Simulation summary

LDA run on Hg4 Te7 Zn3 (Cm, #8), Cu_Hg (site 4 of 4), substituted fraction x = 1/12 (remark: doubtful: it includes the strain energy of another functional's geometry) finished: substitution energy E_sub = 0.19 eV